DFT results

## Ru(0001) slab with an ordered (2×2) overlayer of O adatoms in threefold hcp positions (¼ monolayer), intact adsorbed HCHO, at a coverage of 0.99/nm²
r²SCAN on r²SCAN+rVV10 geometries results
work function with the adsorbate: 5.14 eV